DFT results

- the reaction SiH2I2* → SiH2I* + I* on Si-terminated NbSi2(10-12) precovered with 3.9 N(CH3)2 per nm², 1.53 nm² cell: harmonic transition-state theory on RPBE//rev-vdW-DF2 (remark: the layer rearranges into a higher form than its reference, and a lower one may exist; only an estimate, as no saddle converged) log10 of the backward rate constant in s⁻¹ (300 °C, per site at unit coverages) -4.1
- zircon-type ZrSiO4, H interstitial defect, charge 0, spin 1/2, about C1 symmetry, nucleus: Si with 4 O at 1.60 to 1.69 Å, 3.87 Å from the atom with the most spin: PBEsol on HSE06 geometries (remark: this charge is never the stable one) net spin on the atom (in its Voronoi cell) 0.001 electrons